Q: What does r²SCAN give for hexagonal Ba3Rh(CN)3 [P63/m]?
A: The cell volume per atom is 21.6 Å3/atom.